Crystal, Space group, Method, Result, measured
Sm5CuBi3, "P-62m, #189", r2SCAN, theoretical density 9.44 g/cm^3; ΔE vs. competing phases 29 meV per atom; DOS at the Fermi level 0.89 per eV per atom, -
NaAl2PS6, I4/mcm, r2SCAN, theoretical density 1.95 g/cm^3; cohesive energy 3.92 eV/atom, -
PbFCl-type YOCl, -, PBE, theoretical density 4.51 g/cm^3; ΔE vs. competing phases 48 meV per atom; cohesive energy 6.00 eV/atom, -
Ni2SiSe, "P-6m2, #187", PBE, theoretical density 6.60 g/cm^3; ΔE vs. competing phases 173 meV per atom; cohesive energy 4.47 eV/atom; DOS at the Fermi level 0.35 per eV per atom, -
LaIr2Ge2, "P4/nmm, #129", r2SCAN, theoretical density 11.87 g/cm^3; ΔE vs. competing phases -62 meV per atom; cohesive energy 6.06 eV/atom; DOS at the Fermi level 0.52 per eV per atom, -
NaBi3O4Cl2, "Amm2, #38", r2SCAN, theoretical density 7.03 g/cm^3; ΔE vs. competing phases -20 meV per atom; cohesive energy 3.71 eV/atom, -
Tl3TmTe6, "Cm, #8", r²SCAN+rVV10, theoretical density 7.65 g/cm^3; ΔE vs. competing phases 52 meV per atom, -
BaBi2O4, "C2/m, #12", r²SCAN+rVV10, theoretical density 7.80 g/cm^3; ΔE vs. competing phases -11 meV per atom; cohesive energy 4.55 eV/atom, -
P4O3S6, "P2_1/m, #11", r²SCAN+D4, theoretical density 2.19 g/cm^3; ΔE vs. competing phases 11 meV per atom, density 2.13 g/cm³ (monoclinic)
Gd6O7NF, "Cm, #8", r2SCAN, theoretical density 8.26 g/cm^3; ΔE vs. competing phases 61 meV per atom; cohesive energy 6.79 eV/atom, -
Li2Ti2O5, C2/m, r2SCAN, theoretical density 3.55 g/cm^3; ΔE vs. competing phases 26 meV per atom; cohesive energy 5.97 eV/atom, Li2Ti2O5 (cubic): density 3.5 g/cm³
Zr2RuPtBi2, "I-42d, #122", r2SCAN, theoretical density 11.08 g/cm^3; ΔE vs. competing phases -84 meV per atom; cohesive energy 5.38 eV/atom, -
Na2TlBi, "Fm-3m, #225", r2SCAN, theoretical density 6.82 g/cm^3; ΔE vs. competing phases -25 meV per atom; cohesive energy 2.01 eV/atom, -
Cs2SiF6, "Fm-3m, #225", r2SCAN, theoretical density 3.85 g/cm^3; ΔE vs. competing phases -87 meV per atom; cohesive energy 4.66 eV/atom, -
Fe2SbTe3, "Pm, #6", r2SCAN, theoretical density 7.99 g/cm^3; ΔE vs. competing phases 96 meV per atom; cohesive energy 3.14 eV/atom; DOS at the Fermi level 0.10 per eV per atom, -
BiCd2O2(AsO4), Cmc21, PBE, theoretical density 6.71 g/cm^3; ΔE vs. competing phases -27 meV per atom; cohesive energy 3.80 eV/atom, -
V3Sn, "Cmcm, #63", r2SCAN, theoretical density 7.20 g/cm^3; ΔE vs. competing phases 52 meV per atom; cohesive energy 4.41 eV/atom; DOS at the Fermi level 0.76 per eV per atom, -
LiDyO2, "Pnma, #62", r2SCAN, theoretical density 6.76 g/cm^3; ΔE vs. competing phases -11 meV per atom, -
GdMgAu, "P-62m, #189", r²SCAN+rVV10, theoretical density 9.20 g/cm^3; ΔE vs. competing phases -49 meV per atom; cohesive energy 3.98 eV/atom; DOS at the Fermi level 0.70 per eV per atom, -
Cs2Pb3S4, Ibam, r²SCAN+rVV10, theoretical density 5.34 g/cm^3; cohesive energy 3.41 eV/atom, -
LaRhGe3, "I4mm, #107", r2SCAN, theoretical density 7.69 g/cm^3; ΔE vs. competing phases -54 meV per atom; cohesive energy 5.00 eV/atom; DOS at the Fermi level 0.31 per eV per atom, -
MoI3, "Pmmn, #59", r²SCAN+D4, theoretical density 5.34 g/cm^3, -
ThCu2Sn2, "P2_1/m, #11", r2SCAN, theoretical density 9.54 g/cm^3; ΔE vs. competing phases 6 meV per atom; cohesive energy 4.43 eV/atom; DOS at the Fermi level 0.22 per eV per atom, -
LaCrSe3, "Pnma, #62", r²SCAN+rVV10, theoretical density 6.34 g/cm^3; ΔE vs. competing phases -27 meV per atom; cohesive energy 4.84 eV/atom, -
K2InIO6, "Fm-3m, #225", PBE, theoretical density 5.02 g/cm^3; ΔE vs. competing phases 90 meV per atom; cohesive energy 3.44 eV/atom; DOS at the Fermi level 0.18 per eV per atom, -
ReBrCl3, Immm, r²SCAN+rVV10, theoretical density 5.22 g/cm^3; ΔE vs. competing phases 4 meV per atom; cohesive energy 3.45 eV/atom, -
AlTaO4, "P2/c, #13", PBE, theoretical density 7.29 g/cm^3; ΔE vs. competing phases 28 meV per atom; cohesive energy 6.91 eV/atom, "AlTaO4 (alumotantite, Pbcn): density 7.47 g/cm³"
GeN, P-3m1, r²SCAN+rVV10, theoretical density 5.31 g/cm^3; ΔE vs. competing phases 235 meV per atom; cohesive energy 4.39 eV/atom, -
IrVO4, "P-42_1m, #113", r2SCAN, theoretical density 8.35 g/cm^3; ΔE vs. competing phases 25 meV per atom; cohesive energy 5.64 eV/atom; DOS at the Fermi level 0.13 per eV per atom, -
half-Heusler TaRuSb, -, r2SCAN, theoretical density 11.51 g/cm^3; cohesive energy 6.06 eV/atom, -
Fr3Sb2Cl9, "R3m, #160", r²SCAN+rVV10, theoretical density 4.51 g/cm^3; ΔE vs. competing phases 11 meV per atom, -
PrRh2As2, "P4/nmm, #129", r2SCAN, theoretical density 9.01 g/cm^3; ΔE vs. competing phases 1 meV per atom; DOS at the Fermi level 0.56 per eV per atom, -